First-principles data

At the r²SCAN+rVV10 level, monoclinic Cu2HgSeSiTe3(010) surface (space group Cm) shows a surface energy of 0.6 J/m².
According to HSE06 hybrid DFT, defect chalcopyrite zinc aluminum telluride has a lattice thermal conductivity along a at 300 K by the Boltzmann equation in HSE06 of 5.57 W/(m K), a lattice thermal conductivity along b at 300 K by the Boltzmann equation in HSE06 of 5.57 W/(m K), a lattice thermal conductivity along c at 300 K by the Boltzmann equation in HSE06 of 6.34 W/(m K), a free path beyond which half of the heat is carried at 300 K by the Boltzmann equation in HSE06 of 102.0 nm, a mean lattice thermal conductivity with one isotope of each element at 300 K by the Boltzmann equation in HSE06 of 5.98 W/(m K) and a share of the heat-carrying phonons' scattering that is by four-phonon collisions at 300 K by the Boltzmann equation in HSE06 of 8.6 %.
According to r2SCAN meta-GGA, monoclinic O4PtTe (space group C2/c) has a bulk modulus of 38 GPa.
At the r2SCAN meta-GGA level, double perovskite Ba2CoO6W shows a density of 7.66 g/cm³, an energy above competing phases of -23 meV/atom and a cohesive energy of 5.99 eV/atom.
At the r2SCAN meta-GGA level, the (310) surface of Hf5O2 (space group C2/c) shows a surface energy of 2.1 J/m².
According to r²SCANh, orthorhombic AgAlS4Sn (space group Imma) has a computed band gap of 1.5 eV.
According to HSE06 hybrid DFT, monoclinic LiO4SiY (space group P2_1/c) (remark: without LO-TO splitting) has a top optical phonon of 1009 cm⁻¹.
According to HSE06, on the structure from r²SCAN+rVV10, of the electrons alone, at long wavelengths, BaGa2As2 (space group P21/c) has a birefringence in HSE06 of 0.430 and a refractive index in HSE06 of 3.337.